DFT results

r2SCAN meta-GGA predicts that interstitial H in amorphous In-Ga-Zn oxide (In:Ga:Zn = 1:1:2) (162-atom sample no. 7, Fermi level at the conduction band minimum, against ½H2) (remark: a learned potential made the glass; the activation energy is too high, to judge by measurements; corrected for the glass's own relaxation) has a lowest formation energy plus long-range migration barrier (charge +1) of 0.09 eV.

PBEsol on r2SCAN geometries gives Be_W in a-W₂N (mean across local environments, one per site) (remark: not checked against measurements; a learned potential made the glass) a substitution energy (against bulk Be and bulk W) of 0.03 eV.

scalar-relativistic LDA predicts that an isolated pair of neutral Li and Ag atoms (lowest electronic state found, relative to the separate atoms) (remark: not checked against measurements) has an interaction energy (1.4 Å apart) of 2.952 eV, an interaction energy (1.5 Å apart) of 1.212 eV, an interaction energy (1.6 Å apart) of 0.014 eV, an interaction energy (1.8 Å apart) of -1.396 eV and an interaction energy (2 Å apart) of -2.046 eV.

HSE06 ΔSCF on r2SCAN geometries gives a F dopant on an O site neighboring an In dopant on a Sn site in rutile tin dioxide (charge 0, atom: O with 2 Sn at 2.02 to 2.04 Å and 1 In at 2.14 Å, 2.1 Å from the defect) (remark: such values missed their lab check) a core-level O 1s binding-energy shift (relative to the perfect crystal) of -0.46 eV.